{"formula": "gas-phase dissociative electron attachment e⁻ + ZnCl(dmp) → ZnCl⁻ + dmp", "case": "dmp: 3-dimethylaminopropyl", "xc": "B2GP-PLYP-D3(BJ)//ωB97X-D3(BJ)", "remark": "not checked against measurements", "minimum energy thermochemically required for the reaction at 0 K [eV]": 1.48}
{"formula": "Cu2O(100) with bridging OH at an areal density of 5.6/nm², standing in for copper's native oxide", "case": "inhibitor layer of butanal (bound by butanal → C4H8O*), simulation cell cross-section 1.43 nm²", "xc": "optB88-vdW//r2SCAN+rVV10", "remark": "r2SCAN+rVV10 missed its lab check on layers' densities and losses; sensitive to the site; this layer may not form", "reaction energy per molecule for raising the grafting density from 0 to 0.7 nm⁻² [eV]": -0.14, "reaction energy per molecule for raising the grafting density from 0.7 to 1.4 nm⁻² [eV]": -0.51, "reaction energy per molecule for raising the grafting density from 1.4 to 2.1 nm⁻² [eV]": -0.47, "reaction energy per molecule for raising the grafting density from 2.1 to 2.8 nm⁻² [eV]": -0.94, "reaction energy per molecule for raising the grafting density from 2.8 to 3.5 nm⁻² [eV]": -0.55, "reaction energy per molecule for raising the grafting density from 3.5 to 4.2 nm⁻² [eV]": -0.60}
{"formula": "m-hafnia", "case": "Ca at the Hf position (CaHf), spin magnetic moments of 1 and 0 μB in charge states -1 and -2, respectively", "xc": "HSE06 + one-dimensional multiphonon theory", "remark": "one charge is never the lowest (negative U); the host also self-traps holes; from an extrapolated curve; near or past the s-wave limit, so it only shows fast capture; such values missed their lab check badly, and real capture can be far faster", "σp(T = 300 K) for direct multiphonon capture of a hole at a defect of charge -2 [cm²]": 4.1e-12, "σp(T = 150 K) for direct multiphonon capture of a hole at a defect of charge -2 [cm²]": 9.2e-12, "σp(T = 450 K) for direct multiphonon capture of a hole at a defect of charge -2 [cm²]": 2.4e-12, "hole trapping coefficient at 300 K via direct multiphonon emission, trap charge state -2 prior to capture [cm³/s]": 2.7e-05, "local Arrhenius activation energy of the cross-section for capturing a hole at charge -2, near 300 K [eV]": -0.03}
{"formula": "gas-phase dissociative electron attachment e⁻ + ScCl2(SMe) → ScCl2 + SMe⁻", "xc": "r2SCAN-D4//ωB97X-D3(BJ)", "remark": "not checked against measurements", "minimum energy thermochemically required for the reaction at 0 K [eV]": 2.06}
{"formula": "NiSi (nickel monosilicide)", "sg": "Pnma", "case": "freestanding (010) thin film (t = 1.84 nm), thickness: 11 atomic layers, adsorbate: F (ordered, top side only), coverage: 3.5 atoms/nm²", "xc": "RPBE on rescaled r2SCAN geometries", "N(EF) per atom of the conductor [states/(eV atom)]": 0.358}
{"formula": "β-Si3N4(0001) termination carrying 6.0 NH2 + 6.0 NH per nm²", "case": "N atom (in Cl3H3MoN2; bonded to 2 H and N; accepting an H bond from N, donating an H bond to Cl) of the adsorbed product of the step N-MoCl4* + N2H4 → N-MoCl3(NHNH2)* + HCl (earlier: MoCl5 binds at N-H and loses Cl as HCl), coverage = 0.67/nm2", "xc": "HSE06 ΔSCF on r2SCAN+rVV10 geometries", "remark": "not checked against measurements; the product may have lower forms", "N 1s XPS chemical shift referenced to the N atom bonded to N and 2 H in the free N2H4 molecule [eV]": -2.67}
{"formula": "wurtzite gallium nitride", "case": "Li at the Ga position (LiGa), spin magnetic moments of 2 and 1 μB in charge states 0 and -1, respectively", "xc": "DD-r2SCAN", "mass-weighted displacement ΔQ between charge states 0 and -1 [amu^½ Å]": 1.81, "peak atomic displacement for the 0/-1 charge-state pair [Å]": 0.17}
{"formula": "non-crystalline In-Zn oxide of metal composition In:Zn = 1:2", "case": "O vacancy (charge +2)", "xc": "r2SCAN meta-GGA", "remark": "not checked against measurements; a learned potential made the glass; without the cell's charged background, about 0.2 eV higher per unit of positive charge; with the core hole its sign may differ; some sites aren't minima in HSE06; some sites include a lasting rearrangement of the glass", "initial-state O 1s binding energy shift (averaged over O atoms within 4 Å of the defect, relative to the same atoms in the defect-free structure, mean of 8 sites) [eV]": 0.23, "O 1s core-level shift ΔEB in the initial-state approximation, averaged over all O within 4 Å of the defect and referenced to those atoms without the defect (lowest value among 8 sites) [eV]": 0.03, "initial-state O 1s core-electron binding energy shift (ΔCEBE) from the same atoms in the defect-free host, averaged over O within 4 Å of the defect, maximum of 8 sites sampled [eV]": 0.41}
{"formula": "Zr_Ni at the Σ5 (310)[001] STGB of CsCl-type NiAl", "case": "lowest-energy site, one solute atom per 0.78 nm²", "xc": "r2SCAN meta-GGA", "minimum Zr-Ni distance from the solute [Å]": 2.66, "minimum Zr-Al distance from the solute [Å]": 2.70, "site volume of the Zr solute from Voronoi tessellation [Å3]": 15.7}
{"formula": "P42/nmc tetragonal Hf0.5Zr0.5O2, Cr on 6.25% of cation sites, compensating O vacancies on 1.56% of O sites", "case": "cell and ions relaxed to zero stress, single Hf15Zr15Cr2O63 SQS cell", "xc": "DFT-LDA", "remark": "not checked against measurements; the tetragonal cell is distorted, and is tetragonal only on average", "average ion-clamped dielectric constant ε∞": 5.43}
{"formula": "ZrN", "sg": "Fm-3m", "case": "in shear on (111) along [11-2], other stresses relaxed", "xc": "r2SCAN meta-GGA", "remark": "past the first instability in r2SCAN", "normal strain εn across the shear plane at γ = 49% [%]": 18.1, "normal strain εn across the shear plane at γ = 52.5% [%]": 20.6}
{"formula": "non-crystalline SiO2 on the (001) plane of beta-phase Ga2O3", "case": "Ga atom (bonded to 5 O at 1.87 to 2.04 Å; 1.2 Å into the β-Ga2O3 from the interface) in a stack", "xc": "HSE06 ΔSCF", "remark": "atoms' shifts narrowly missed their lab check; one small model of the interface", "ΔBE of Ga 2p (reference: mean line inside β-Ga2O3) [eV]": 0.51}
{"formula": "tetragonal STO", "sg": "I4/mcm", "case": "Cu at the Ti position (CuTi), charge -1, spin 1, about C1 symmetry, nucleus: O with 1 Ti at 1.93 Å, 1 Cu at 1.97 Å and 4 Sr at 2.68 to 2.75 Å, 1.97 Å from the atom with the most spin, mean of 3 alike", "xc": "PBEsol on HSE06 geometries", "remark": "some of the distortion may be the host's own", "¹⁷O isotropic hyperfine coupling constant [MHz]": -24.9, "A_dip(¹⁷O) (A∥ = A_iso + 2A_dip) [MHz]": -12.9, "quadrupolar coupling constant χ of oxygen-17 [MHz]": -4.34, "net spin within the atom's Voronoi cell [electrons]": 0.158}
{"formula": "LiNbO3 (lithium niobate)", "sg": "R3c", "case": "LiNbO3-type structure, in hydrostatic tension", "xc": "r2SCAN meta-GGA", "triaxial modulus 3B (three times the bulk modulus) [GPa]": 356}
{"formula": "NH3 on the 2×1 reconstructed Ge(100) surface terminated by one H per dimer atom", "case": "molecular adsorption, coverage 0.78 nm⁻²", "xc": "r2SCAN+rVV10", "substrate deformation energy E_def,sub [eV]": 0.01, "molecular deformation energy on adsorption [eV]": 0.00, "adsorbate-slab interaction energy, excluding deformation energies [eV]": -0.28, "change in nonlocal dispersion energy on adsorption [eV]": -0.12, "change in zero-point energy upon adsorption [eV]": 0.04, "largest harmonic wavenumber of the adsorbed species [cm-1]": 3580}
{"formula": "amorphous In-Ga-Zn-O (In:Ga:Zn = 1:3:2)", "case": "Ga atom (bonded to 4 O; to 5 O without the defect; 2.32 Å from the defect) at an O vacancy (charge +2; the missing O was bonded to 3 Ga; nearest metals Ga at 2.3 Å, Ga at 2.6 Å, Ga at 2.8 Å, Ga at 2.8 Å and Zn at 2.9 Å)", "xc": "r2SCAN meta-GGA", "remark": "not checked against measurements; a learned potential made the glass; without the cell's charged background, about 0.2 eV higher per unit of positive charge; with the core hole its sign may differ", "initial-state ΔBE(Ga 1s) vs. the Ga mean in the defect-free film [eV]": -0.10, "initial-state Ga 1s core-level binding energy shift relative to the same atom in the defect-free structure [eV]": 0.16}
{"formula": "gas-phase dissociative ionization e⁻ + Al(iBu)3 → Al(iBu)2⁺ + iBu + 2 e⁻", "xc": "r2SCAN-D4//ωB97X-D3(BJ)", "remark": "not checked against measurements", "minimum energy thermochemically required for the reaction at 0 K [eV]": 8.73}
{"formula": "SiO2", "sg": "P3121", "case": "α-quartz structure, in tension along [2-1-13], other stresses relaxed", "xc": "r2SCAN meta-GGA", "remark": "not checked against measurements; the indices depend on the axes' setting, which may be turned 180° about c from the usual one; the crystal gives way abruptly", "engineering strain at the peak of the tensile stress–strain curve [%]": 31.9}
{"formula": "formation of the N2⁺ fragment ion via e⁻ + Mo(N2) → Mo + N2⁺ + 2e⁻ in the gas phase", "xc": "CCSD(T)//ωB97X-D3(BJ)", "remark": "not checked against measurements", "minimum energy thermochemically required for the reaction at 0 K [eV]": 15.55}
{"formula": "Pd5Bi2", "sg": "C2/m", "case": "r2SCAN-relaxed structure, b < c < a", "xc": "r2SCAN + spin-orbit coupling", "ρ0λ from the directionally averaged conductivity in the constant-mean-free-path approximation [×10⁻¹⁶ Ω m²]": 20.8}
{"formula": "gas-phase DEA channel GeCl3(OH) + e⁻ → GeCl3⁻ + OH", "xc": "CCSD(T)//ωB97X-D3(BJ)", "remark": "not checked against measurements", "minimum energy thermochemically required for the reaction at 0 K [eV]": 0.43}
{"formula": "InGaZnO4 (IGZO)", "sg": "P2/m", "case": "Sn–vacancy complex (SnGa–VO), ordered cations, at the O site with nearest neighbours 2 Ga + 2 Zn (d_avg = 1.99 Å), spin moment 1 μB in the +2 charge state and 0 μB in the +1 charge state", "xc": "HISS", "remark": "one charge is never the lowest (negative U); the pair isn't bound at some charges; such values missed their lab check", "reorganization energy in charge state +2, from the optimized geometry of charge state +1 [eV]": 1.15, "Huang–Rhys factor on the q = +2 potential energy surface, starting from the q = +1 structure": 46, "ħω_eff, charge state q = +2, along the +2/+1 configuration coordinate [meV]": 21, "reorganization energy in charge state +1, from the optimized geometry of charge state +2 [eV]": 1.21, "Huang–Rhys factor on the q = +1 potential energy surface, starting from the q = +2 structure": 45, "ħω_eff, charge state q = +1, along the +2/+1 configuration coordinate [meV]": 23}
{"formula": "cleavage of the B–F bond of [BF3-F]⁻ by OH⁻ in water", "case": "with 3 extra water molecules treated explicitly, 1 mol L⁻¹ etchant, direct pathway involving no adduct", "xc": "PBE0-D3(BJ)/SMD//B3LYP-D4", "remark": "this method missed its lab check; continuum solvation is poor at so high a charge", "G(reactant complex) − G(separated reactants) at 25 °C [kJ/mol]": 35.9, "ΔG(separated reactants → TS, 25 °C) for concerted B–O formation, B–F cleavage and H transfer [kJ/mol]": 199.0, "ΔG of the product complex vs. separated reactants (25 °C) [kJ/mol]": -4.6}
{"formula": "reaction Ru(Me-amd)(CO)* → Ru(Me-amd)* + CO* on Ru(0001)", "case": "Me-amd: N,N'-dimethylacetamidinate", "xc": "rev-vdW-DF2", "remark": "this method missed its lab check; close to its periodic image, so may depend on the cell's size", "Ea from the adsorbed reactant [eV]": 0.29}
{"formula": "clean W(110)", "case": "full inhibitor layer of benzoic acid (bound by PhCOOH → C7H5O2* + ½ H2), in-plane cell area 1.48 nm², areal density of 2.0 molecules/nm²", "xc": "r2SCAN+rVV10", "Φ [eV]": 4.17}
{"formula": "one lead atom on a suspended hexagonal BN single layer with a four-atom nanopore centred on a missing B site, its three neighbours also missing", "xc": "r2SCAN+rVV10", "remark": "this method missed its lab check", "binding strength at the deepest site, measured from the isolated atom (positive if bound) [eV]": 1.02, "adsorption energy at the most stable site relative to bulk Pb, negative if more stable than the bulk [eV]": 2.08, "energy of the most strongly bound site measured from the adatom state on the pristine sheet [eV]": -0.49}
{"formula": "Ni at the coincidence interface of Cu(111) with N-terminated TiN(111)", "case": "one solute atom per 0.66 nm², matched at 4:3 surface cells, rotated by 30°, TiN strained by -2.4% and -2.4%", "xc": "RPBE", "remark": "the same calculation in r2SCAN missed its lab check; an idealized interface, with no sites tried inside the TiN", "Rice-Wang embrittlement energy per solute atom, signed negative for embrittlers and positive for cohesion enhancers, solute ending up on the TiN fracture surface [eV]": 0.27}
{"formula": "fluorinated β-phase Ga2O3(010) with 11.6 F per square nanometre", "case": "reaction GaCl2* + F* + SiCl4(g) → GaCl3* + SiFCl3(g) at a top Ga atom (originally bonded to 3 F and 2 O), 1.37 nm^2 surface supercell", "xc": "RPBE//r2SCAN+rVV10", "remark": "not checked against measurements; a state may be metastable; the surface is metastable, as it has a lower form", "energy of reaction for ligand uptake [eV]": -0.67}
{"formula": "free-standing ZrO2 slab (parent phase: antipolar orthorhombic Pbca, orientation: (010), cation layers: 8)", "case": "indices based on a 10.1 × 5.3 × 5.1 Å unit cell, bare surfaces", "xc": "LDA on r2SCAN+rVV10 geometries", "remark": "not checked against measurements", "surface energy (mean of both faces) [J/m²]": 1.80, "ΔE_tot w.r.t. the bulk P21/c phase [meV per cation]": 385.6, "energy of the uncleaved crystal above the bulk monoclinic phase (space group P21/c) [meV per cation]": 26.4, "vacuum-level difference ΔE_vac between the two sides (absolute value) [eV]": 0.00}
{"formula": "gas-phase DEA channel HfCl4(py) + e⁻ → Cl⁻ + HfCl3(py)", "case": "py: pyridine", "xc": "ωB97M-V//ωB97X-D3(BJ)", "remark": "not checked against measurements", "minimum energy thermochemically required for the reaction at 0 K [eV]": 1.21}
{"formula": "an isolated pair of neutral Ba and Hg atoms", "case": "lowest electronic state found, relative to the separate atoms", "xc": "scalar-relativistic Hartree-Fock", "remark": "not checked against measurements", "energy relative to the separated atoms at R = 1.5 Å [eV]": 50.11, "energy relative to the separated atoms at R = 1.6 Å [eV]": 35.34, "energy relative to the separated atoms at R = 1.8 Å [eV]": 18.49, "energy relative to the separated atoms at R = 2 Å [eV]": 10.33, "energy relative to the separated atoms at R = 2.2 Å [eV]": 5.964, "energy relative to the separated atoms at R = 2.4 Å [eV]": 3.462}
{"formula": "diamond (carbon)", "case": "substitutional Be impurity (BeC), spin magnetic moments of 1 and 0 μB in charge states -1 and -2, respectively", "xc": "HSE06 hybrid DFT", "remark": "such values missed their lab check", "reorganization energy in charge state -1, from the optimized geometry of charge state -2 [eV]": 0.32, "Huang–Rhys factor on the q = -1 potential energy surface, starting from the q = -2 structure": 3.0, "ħω_eff, charge state q = -1, along the -1/-2 configuration coordinate [meV]": 106, "reorganization energy in charge state -2, from the optimized geometry of charge state -1 [eV]": 0.36, "Huang–Rhys factor on the q = -2 potential energy surface, starting from the q = -1 structure": 2.8, "ħω_eff, charge state q = -2, along the -1/-2 configuration coordinate [meV]": 129}